DFT results

formula	symmetry	case	method	remark	ΔEf [eV]
C11b NbSi2	-	neutral Si vacancy, 27-atom cell, Si-rich	PET-OMAD-S (machine-learned potential)	-	2.7
TaMoTe4	P-6m2	neutral Te vacancy (next to 3 Mo), 24-atom cell, from the pure elements	PET-OMAD-S (machine-learned potential)	doubtful: it includes the strain energy of another functional's geometry	3.2
Li2SiO3	Cmc21	neutral Li on the Si site, 48-atom cell, from the pure elements	r²SCAN	-	10.3
AlInSb2	P3m1	neutral Al on the Sb site (site 6 of 6), 36-atom cell, from the pure elements	PBEsol	doubtful	2.1